DFT results

* Pd14PtCu (Amm2): r2SCAN m(Pt) 0.45 μB